{"compound": "amorphous Ga-Zn oxide (Ga:Zn = 1:2)", "system": "O atom (neighbours Zn at 1.95 Å (which has 3 O), Zn at 1.97 Å (4 O), Zn at 2.07 Å (4 O), Zn at 2.09 Å (4 O); 2.71 Å from the defect) at interstitial H (charge 0; as H on metal; nearest metals Zn at 1.7 Å, Zn at 1.9 Å, Ga at 2.9 Å, Zn at 3.6 Å and Ga at 3.7 Å)", "method": "r²SCAN", "remark": "a learned potential made the glass; the structure isn't a minimum in HSE06; this form is never the stable one in HSE06", "isotropic ¹⁷O hyperfine coupling [MHz]": -28.6, "principal ¹⁷O hyperfine value (smallest in size) [MHz]": -8.2, "principal ¹⁷O hyperfine value (middle in size) [MHz]": -8.5, "principal ¹⁷O hyperfine value (largest in size) [MHz]": -69.1}
{"compound": "amorphous In-Ga-Zn-O (In:Ga:Zn = 3:1:2)", "system": "O atom (neighbours Ga at 1.86 Å (which has 4 O), Zn at 2.00 Å (4 O), In at 2.23 Å (5 O); H at 2.20 Å; 2.2 Å from the defect) at interstitial H (charge 0; as H on metal; nearest metals Zn at 1.7 Å, Zn at 1.9 Å, In at 2.7 Å, Ga at 3.1 Å and In at 3.3 Å)", "method": "LAK on r²SCAN geometries", "remark": "a learned potential made the glass; the structure isn't a minimum in HSE06; this form is never the stable one in HSE06", "isotropic ¹⁷O hyperfine coupling [MHz]": -82.0, "principal ¹⁷O hyperfine value (smallest in size) [MHz]": -49.0, "principal ¹⁷O hyperfine value (middle in size) [MHz]": -50.0, "principal ¹⁷O hyperfine value (largest in size) [MHz]": -146}
{"compound": "amorphous In-Ga-Zn-O (In:Ga:Zn = 1:3:6)", "system": "O atom (neighbours Ga at 1.85 Å (which has 4 O), Zn at 1.93 Å (4 O), Zn at 1.98 Å (4 O); H at 2.18 Å; 2.18 Å from the defect) at interstitial H (charge 0; as H on metal; nearest metals Zn at 1.8 Å, Zn at 1.8 Å, Ga at 2.9 Å, Ga at 2.9 Å and Zn at 3.2 Å)", "method": "HSE06 on r²SCAN geometries", "remark": "a learned potential made the glass; the structure isn't a minimum in HSE06; this form is never the stable one in HSE06", "isotropic ¹⁷O hyperfine coupling [MHz]": -47.0, "principal ¹⁷O hyperfine value (smallest in size) [MHz]": -10.0, "principal ¹⁷O hyperfine value (middle in size) [MHz]": -11.0, "principal ¹⁷O hyperfine value (largest in size) [MHz]": -121}
{"compound": "amorphous indium gallium oxide with an atomic In:Ga ratio of 1:5", "system": "O atom (neighbours Ga at 1.88 Å (which has 4 O), Ga at 1.90 Å (4 O), Ga at 2.01 Å (4 O); 2.87 Å from the defect) at an O vacancy (charge +1; the missing O was bonded to 3 Ga; nearest metals Ga at 1.7 Å, Ga at 1.9 Å, Ga at 2.2 Å, Ga at 3.4 Å and Ga at 3.5 Å)", "method": "HSE06 on r²SCAN geometries", "remark": "not checked against measurements; a learned potential made the glass; this form is never the stable one in HSE06", "isotropic ¹⁷O hyperfine coupling [MHz]": -94.0, "principal ¹⁷O hyperfine value (smallest in size) [MHz]": -79.0, "principal ¹⁷O hyperfine value (middle in size) [MHz]": -79.0, "principal ¹⁷O hyperfine value (largest in size) [MHz]": -124}
{"compound": "amorphous indium zinc oxide with an atomic In:Zn ratio of 2:1", "system": "O atom (neighbours In at 2.09 Å (which has 5 O), In at 2.16 Å (4 O), In at 2.19 Å (5 O), In at 2.24 Å (6 O); 3.03 Å from the defect) at an O vacancy (charge +1; the missing O was bonded to 1 In and 2 Zn; nearest metals Zn at 1.8 Å, In at 2.1 Å, Zn at 2.5 Å, In at 3.5 Å and In at 3.5 Å)", "method": "HSE06 on r²SCAN geometries", "remark": "not checked against measurements; a learned potential made the glass; this form is never the stable one in HSE06", "isotropic ¹⁷O hyperfine coupling [MHz]": -43.7, "principal ¹⁷O hyperfine value (smallest in size) [MHz]": -27.1, "principal ¹⁷O hyperfine value (middle in size) [MHz]": -27.3, "principal ¹⁷O hyperfine value (largest in size) [MHz]": -76.6}
{"compound": "amorphous In-Ga-Zn-O (In:Ga:Zn = 5:1:6)", "system": "O atom (neighbours Zn at 1.95 Å (which has 4 O), Zn at 2.07 Å (3 O), In at 2.24 Å (5 O), In at 2.30 Å (6 O); 2.66 Å from the defect) at an O vacancy holding one H (charge 0; as H on metal; the missing O was bonded to 1 In and 3 Zn; nearest metals Zn at 1.9 Å, Zn at 2.0 Å, In at 2.2 Å, Zn at 2.2 Å and Zn at 3.1 Å)", "method": "HSE06 on r²SCAN geometries", "remark": "not checked against measurements; a learned potential made the glass; it may ionize in a larger cell; this form is never the stable one in HSE06", "isotropic ¹⁷O hyperfine coupling [MHz]": -45.4, "principal ¹⁷O hyperfine value (smallest in size) [MHz]": -39.8, "principal ¹⁷O hyperfine value (middle in size) [MHz]": -40.1, "principal ¹⁷O hyperfine value (largest in size) [MHz]": -56.2}
{"compound": "low-density a-InGaZnO4 (ρ = 4.75 g/cm³)", "system": "O atom (neighbours Zn at 1.90 Å (which has 3 O), In at 2.09 Å (6 O), Zn at 2.10 Å (4 O), In at 2.47 Å (5 O); 3.44 Å from the defect) at an O vacancy (charge +1; the missing O was bonded to 1 In and 3 Zn; nearest metals In at 2.1 Å, Zn at 2.1 Å, Zn at 2.4 Å, Zn at 3.0 Å and Zn at 3.1 Å)", "method": "HSE06 on r²SCAN geometries", "remark": "not checked against measurements; a learned potential made the glass; it may ionize in a larger cell; this form is never the stable one in HSE06", "isotropic ¹⁷O hyperfine coupling [MHz]": -62.7, "principal ¹⁷O hyperfine value (smallest in size) [MHz]": -54.2, "principal ¹⁷O hyperfine value (middle in size) [MHz]": -54.3, "principal ¹⁷O hyperfine value (largest in size) [MHz]": -79.7}
{"compound": "amorphous In-Ga-Zn-O (In:Ga:Zn = 1:4:1)", "system": "O atom (neighbours Ga at 1.87 Å (which has 4 O), Zn at 1.92 Å (3 O), Ga at 2.08 Å (5 O), Zn at 2.36 Å (4 O); 3.15 Å from the defect) at an O vacancy holding one H (charge 0; as H on metal; the missing O was bonded to 2 Ga and 1 Zn; nearest metals Ga at 1.7 Å, Ga at 2.0 Å, Zn at 2.2 Å, Ga at 3.3 Å and Ga at 3.3 Å)", "method": "LAK on r²SCAN geometries", "remark": "not checked against measurements; a learned potential made the glass; it may ionize in a larger cell; this form is never the stable one in HSE06", "isotropic ¹⁷O hyperfine coupling [MHz]": -78.5, "principal ¹⁷O hyperfine value (smallest in size) [MHz]": -69.5, "principal ¹⁷O hyperfine value (middle in size) [MHz]": -70.2, "principal ¹⁷O hyperfine value (largest in size) [MHz]": -95.8}
{"compound": "amorphous Ga2O3 (a-Ga2O3)", "system": "O atom (neighbours Ga at 1.80 Å (which has 4 O), Ga at 1.87 Å (3 O), Ga at 2.23 Å (5 O); 2.91 Å from the defect) at an O vacancy (charge +1; the missing O was bonded to 3 Ga; nearest metals Ga at 1.9 Å, Ga at 2.2 Å, Ga at 2.3 Å, Ga at 3.3 Å and Ga at 3.4 Å)", "method": "r²SCAN", "remark": "not checked against measurements; a learned potential made the glass; this form is never the stable one in HSE06", "isotropic ¹⁷O hyperfine coupling [MHz]": -52.1, "principal ¹⁷O hyperfine value (smallest in size) [MHz]": -34.2, "principal ¹⁷O hyperfine value (middle in size) [MHz]": -34.9, "principal ¹⁷O hyperfine value (largest in size) [MHz]": -87.3}
{"compound": "amorphous indium gallium oxide with an atomic In:Ga ratio of 1:2", "system": "O atom (neighbours Ga at 1.89 Å (which has 4 O), Ga at 1.95 Å (4 O), Ga at 2.11 Å (4 O), In at 2.38 Å (6 O); 2.81 Å from the defect) at an O vacancy (charge +1; the missing O was bonded to 2 In and 1 Ga; nearest metals Ga at 1.9 Å, In at 2.7 Å, Ga at 3.0 Å, Ga at 3.2 Å and In at 3.2 Å)", "method": "LAK on r²SCAN geometries", "remark": "not checked against measurements; a learned potential made the glass; it may ionize in a larger cell; this form is never the stable one in HSE06", "isotropic ¹⁷O hyperfine coupling [MHz]": -90.0, "principal ¹⁷O hyperfine value (smallest in size) [MHz]": -78.0, "principal ¹⁷O hyperfine value (middle in size) [MHz]": -79.0, "principal ¹⁷O hyperfine value (largest in size) [MHz]": -112}
{"compound": "amorphous indium zinc oxide with an atomic In:Zn ratio of 1:2", "system": "O atom (neighbours Zn at 1.97 Å (which has 4 O), Zn at 2.03 Å (5 O), In at 2.18 Å (5 O), In at 2.26 Å (6 O); 2.44 Å from the defect) at interstitial H (charge 0; as H on metal; nearest metals Zn at 1.7 Å, Zn at 1.8 Å, In at 2.3 Å, In at 2.7 Å and Zn at 3.5 Å)", "method": "LAK on r²SCAN geometries", "remark": "a learned potential made the glass; this form is never the stable one in HSE06", "isotropic ¹⁷O hyperfine coupling [MHz]": -29.6, "principal ¹⁷O hyperfine value (smallest in size) [MHz]": -16.8, "principal ¹⁷O hyperfine value (middle in size) [MHz]": -16.9, "principal ¹⁷O hyperfine value (largest in size) [MHz]": -55.1}
{"compound": "amorphous In-Ga-Zn-O (In:Ga:Zn = 10:1:1)", "system": "O atom (neighbours In at 2.16 Å (which has 5 O), In at 2.17 Å (4 O), In at 2.20 Å (5 O), In at 2.28 Å (6 O); 2.92 Å from the defect) at an O vacancy (charge +1; the missing O was bonded to 3 In; nearest metals In at 2.0 Å, In at 2.2 Å, In at 2.3 Å, In at 3.1 Å and In at 3.6 Å)", "method": "r²SCAN", "remark": "not checked against measurements; a learned potential made the glass; it may ionize in a larger cell; this form is never the stable one in HSE06", "isotropic ¹⁷O hyperfine coupling [MHz]": -59.4, "principal ¹⁷O hyperfine value (smallest in size) [MHz]": -50.8, "principal ¹⁷O hyperfine value (middle in size) [MHz]": -50.9, "principal ¹⁷O hyperfine value (largest in size) [MHz]": -76.6}
{"compound": "amorphous In-Ga-Zn-O (In:Ga:Zn = 1:3:2)", "system": "O atom (neighbours Ga at 1.97 Å (which has 5 O), Ga at 2.01 Å (4 O), Zn at 2.03 Å (5 O), In at 2.14 Å (6 O); 2.66 Å from the defect) at an O vacancy (charge +1; the missing O was bonded to 1 In and 2 Ga; nearest metals Ga at 1.8 Å, Ga at 1.8 Å, In at 2.5 Å, Ga at 3.0 Å and Zn at 3.2 Å)", "method": "LAK on r²SCAN geometries", "remark": "not checked against measurements; a learned potential made the glass; this form is never the stable one in HSE06", "isotropic ¹⁷O hyperfine coupling [MHz]": -36.4, "principal ¹⁷O hyperfine value (smallest in size) [MHz]": -26.9, "principal ¹⁷O hyperfine value (middle in size) [MHz]": -27.0, "principal ¹⁷O hyperfine value (largest in size) [MHz]": -55.1}
{"compound": "amorphous In-Ga-Zn oxide (In:Ga:Zn = 2:1:1)", "system": "O atom (neighbours Ga at 1.81 Å (which has 3 O), In at 2.11 Å (5 O), In at 2.16 Å (7 O); 2.25 Å from the defect) at an O vacancy holding one H (charge 0; as H on metal; the missing O was bonded to 3 In and 1 Ga; nearest metals In at 1.8 Å, In at 2.4 Å, Ga at 2.5 Å, In at 3.5 Å and In at 3.6 Å)", "method": "r²SCAN", "remark": "not checked against measurements; a learned potential made the glass; this form is never the stable one in HSE06", "isotropic ¹⁷O hyperfine coupling [MHz]": -39.1, "principal ¹⁷O hyperfine value (smallest in size) [MHz]": -21.9, "principal ¹⁷O hyperfine value (middle in size) [MHz]": -22.7, "principal ¹⁷O hyperfine value (largest in size) [MHz]": -72.6}
{"compound": "amorphous Ga-Zn oxide (Ga:Zn = 5:1)", "system": "O atom (neighbours Ga at 1.89 Å (which has 4 O), Ga at 1.90 Å (4 O), Ga at 2.10 Å (4 O); 3.03 Å from the defect) at an O vacancy (charge +1; the missing O was bonded to 3 Ga; nearest metals Ga at 1.5 Å, Ga at 1.9 Å, Ga at 2.2 Å, Ga at 3.2 Å and Ga at 3.6 Å)", "method": "HSE06 on r²SCAN geometries", "remark": "not checked against measurements; a learned potential made the glass; this form is never the stable one in HSE06", "isotropic ¹⁷O hyperfine coupling [MHz]": -81.0, "principal ¹⁷O hyperfine value (smallest in size) [MHz]": -70.0, "principal ¹⁷O hyperfine value (middle in size) [MHz]": -70.0, "principal ¹⁷O hyperfine value (largest in size) [MHz]": -104}
{"compound": "amorphous In-Ga-Zn-O (In:Ga:Zn = 1:2:1)", "system": "O atom (neighbours Ga at 1.80 Å (which has 3 O), In at 2.15 Å (5 O), In at 2.25 Å (6 O); 2.72 Å from the defect) at an O vacancy holding one H (charge 0; as H on metal; the missing O was bonded to 1 In, 1 Ga and 1 Zn; nearest metals In at 2.0 Å, Zn at 2.1 Å, Ga at 2.5 Å, Ga at 3.2 Å and Zn at 3.5 Å)", "method": "LAK on r²SCAN geometries", "remark": "not checked against measurements; a learned potential made the glass; this form is never the stable one in HSE06", "isotropic ¹⁷O hyperfine coupling [MHz]": -50.0, "principal ¹⁷O hyperfine value (smallest in size) [MHz]": -34.4, "principal ¹⁷O hyperfine value (middle in size) [MHz]": -35.0, "principal ¹⁷O hyperfine value (largest in size) [MHz]": -80.7}